Relaxed structures from a DFT study of these cases:
- bulk wurtzite Al0.67Sc0.33N; ordered alloy with zigzag chains of the rarer cation, stress-free
- bulk bcc Mo; stress-free
- a shorted capacitor of wurtzite Al0.67Sc0.33N (0001) between Mo(110) electrodes; 8 cation planes thick, ordered alloy with zigzag chains of the rarer cation, bcc Mo strained to fit the film, abrupt single-domain model

They can include metastable forms, forms that only their symmetry keeps from distorting, and reference structures, such as a clean host or a free molecule. Many lattices were held, and may come from another functional. Learned potentials proposed many of the starting structures, and made any amorphous part.

A periodic stack of film and electrode (48 Al, 60 Mo, 71 N and 24 Sc atoms), relaxed in r2SCAN+rVV10 with its third lattice vector free:
203
Lattice="5.6364 0 0 -2.8182 14.7152 0 -2.0613 -0.3632 31.4569" pbc="T T T"
Al -0.115 6.524 0.019
N 2.836 1.806 1.81
N -0.02 3.069 1.836
N 2.848 7.948 1.846
N 2.995 11.652 1.791
N 0.131 12.839 1.798
N 0.024 6.643 1.895
Sc 1.965 9.812 2.026
N 5.413 -0.001 2.079
N 2.531 4.867 2.128
N -0.139 9.76 2.08
Sc -0.918 14.659 2.236
Sc -0.999 4.879 2.32
Al -1.006 8.094 2.432
Al 1.872 13.004 2.437
Al 4.586 1.659 2.482
Al 1.748 3.181 2.478
Al 1.778 6.565 2.495
Al -0.917 11.448 2.45
N 4.519 1.754 4.345
N 1.688 3.057 4.345
N -1.096 8.024 4.329
N -1.05 11.521 4.327
N 1.757 12.839 4.312
N 1.71 6.709 4.369
N -0.879 4.88 4.517
N -0.833 14.649 4.458
Sc -0.105 -0.032 4.783
Sc 2.662 4.861 4.814
Sc -0.071 9.756 4.78
Al 2.745 1.622 4.937
Al -0.074 6.551 4.944
Al -0.023 12.995 4.927
Al -0.083 3.195 4.951
Al 2.792 8.101 4.96
Al 2.825 11.452 4.951
N 2.823 1.732 6.813
N 0.004 3.091 6.824
N 0.009 6.653 6.818
N 2.839 8.022 6.826
N 2.863 11.535 6.813
N 0.042 12.887 6.8
N -0.204 -0.042 6.95
N -0.168 9.769 6.921
N 2.589 4.871 6.976
Sc 1.875 -0.05 7.333
Sc -0.963 4.868 7.336
Al 4.612 1.63 7.408
Al 1.789 3.186 7.418
Al 1.792 6.548 7.414
Al -1 8.111 7.417
Sc 1.887 9.783 7.411
Al -0.979 11.437 7.411
Al 1.818 13.004 7.409
N 4.545 1.733 9.288
N 1.726 3.084 9.3
N 1.726 6.655 9.292
N -1.088 8.012 9.293
N -1.07 11.537 9.291
N 1.745 12.896 9.286
N 1.965 -0.048 9.471
N -0.871 4.869 9.491
N 1.958 9.78 9.533
Sc -0.118 -0.033 9.842
Sc 2.676 4.865 9.847
Al 2.769 1.635 9.909
Al -0.058 3.18 9.908
Al -0.055 6.552 9.907
Al 2.771 8.086 9.924
Sc -0.129 9.77 9.897
Al -2.85 11.467 9.924
Al -0.035 12.998 9.91
N 2.847 1.731 11.789
N 0.021 3.075 11.786
N 0.022 6.653 11.78
N 2.847 7.985 11.794
N -2.769 11.57 11.796
N 0.048 12.902 11.787
N -0.19 -0.032 11.973
N 2.599 4.866 12
N -0.2 9.767 12.023
Sc -0.931 4.862 12.319
Sc 1.909 9.78 12.331
Sc 1.888 -0.039 12.36
Al -1.013 1.635 12.422
Al 1.797 3.168 12.41
Al 1.789 6.556 12.419
Al -1.019 8.074 12.427
Al -0.994 11.47 12.418
Al 1.824 13.012 12.419
N -1.086 1.728 14.302
N 1.725 3.058 14.282
N 1.693 6.671 14.294
N -1.113 7.972 14.296
N -1.06 11.566 14.279
N 1.756 12.918 14.293
N 1.97 -0.036 14.516
N -0.85 4.854 14.454
N 1.987 9.785 14.47
Sc 2.677 4.866 14.764
Sc -0.116 9.761 14.779
Sc -0.112 -0.029 14.899
Al 2.779 1.65 14.942
Al -0.046 3.181 14.91
Al -0.081 6.535 14.928
Al 2.753 8.089 14.918
Al -2.834 11.467 14.892
Al -0.024 12.995 14.921
N 2.871 1.774 16.835
N 0.028 3.077 16.786
N 2.542 4.872 16.842
N -0.047 6.642 16.819
N 2.809 7.983 16.81
N -2.721 11.565 16.758
N 0.078 12.869 16.785
N -0.18 9.749 16.897
N -0.19 -0.034 17.067
Sc 1.898 9.806 17.313
Sc 1.937 -0.057 17.403
Al 1.802 3.229 17.423
Sc -1.017 4.836 17.373
Al 1.747 6.507 17.388
Al -1.043 8.14 17.429
Al -0.938 11.402 17.418
Al 1.86 12.975 17.433
Al -0.983 1.654 17.474
Mo -0.417 -0.075 19.745
Mo 1.559 4.874 19.92
Mo 0.45 9.802 19.935
Mo 3.334 2.374 19.983
Mo 0.507 2.477 19.973
Mo -0.327 7.214 19.987
Mo 2.472 7.357 19.964
Mo 1.408 12.226 20.041
Mo -1.416 12.264 20.05
Mo -2.283 9.801 20.057
Mo 2.385 -0.063 20.154
Mo -1.325 4.829 20.15
Mo -1.336 1.194 22.164
Mo 1.436 1.175 22.162
Mo -0.366 3.624 22.186
Mo 2.407 3.622 22.177
Mo -2.278 6.095 22.183
Mo 0.577 6.087 22.166
Mo -1.327 8.542 22.154
Mo 1.465 8.545 22.156
Mo -3.26 10.978 22.168
Mo -0.427 10.995 22.182
Mo -2.344 13.457 22.204
Mo 0.534 13.457 22.196
Mo -0.405 -0.03 24.409
Mo 2.398 -0.034 24.422
Mo 0.545 2.414 24.421
Mo 3.371 2.41 24.414
Mo -1.32 4.866 24.425
Mo 1.514 4.871 24.412
Mo -0.41 7.305 24.393
Mo 2.411 7.32 24.387
Mo -2.307 9.769 24.38
Mo 0.502 9.76 24.392
Mo -1.376 12.219 24.41
Mo 1.416 12.222 24.407
Mo 0.608 6.088 26.622
Mo -1.391 8.534 26.591
Mo 1.424 8.541 26.572
Mo -3.316 11.012 26.566
Mo -2.345 13.424 26.641
Mo 0.49 13.442 26.615
Mo -1.307 1.182 26.677
Mo 1.497 1.186 26.655
Mo 2.482 3.625 26.672
Mo -0.331 3.653 26.666
Mo -2.223 6.095 26.651
Mo -0.49 10.979 26.676
Mo 2.323 0.064 28.737
Mo -2.665 9.968 28.68
Mo 1.756 4.808 28.804
Mo -1.298 4.92 28.843
Mo -0.291 7.249 28.76
Mo -1.395 12.211 28.815
Mo -0.437 -0.223 28.862
Mo -2.062 2.329 28.854
Mo 0.591 2.45 28.909
Mo -3.215 7.477 28.881
Mo 1.232 12.214 28.931
Mo 0.167 9.558 28.953
N -3.024 11.277 30.533
N 2.283 1.491 30.557
N -0.587 2.633 30.729
N -0.226 12.564 30.719
N -0.437 6.268 30.756
N -3.142 7.612 30.955
N 2.554 4.547 31.205
Sc -2.125 9.38 31.246
Sc 3.439 -0.296 31.312
N 0.01 9.462 31.263
N -2.949 14.303 31.257
Al 0.583 1.276 31.407
Sc 0.473 4.466 31.366
Al 0.709 7.685 31.391
Al 0.833 11.144 31.388
Al -2.036 12.685 31.397
Al -2.305 2.871 31.45
